Formula & Method & Remark & Hopping rate per path for step descent at 25 °C [s⁻¹] & Hopping rate per path for step descent at 100 °C [s⁻¹] & Hopping rate per path for step descent at 250 °C [s⁻¹] & Hopping rate per path for step descent at 400 °C [s⁻¹] \\
\hline
single Al adatom at an A-type step on Al(111) with Cu in every other edge site & transition-state theory on PBEsol with r2SCAN+rVV10's prefactor & the same calculation in r2SCAN+rVV10 missed its lab check on barriers; the added element's arrangement is assumed; the prefactor is assumed, and may be tenfold off; only a scale, as the barrier is under 3 kT & 3.4e+12 & 3.4e+12 & 3.4e+12 & 3.4e+12 \\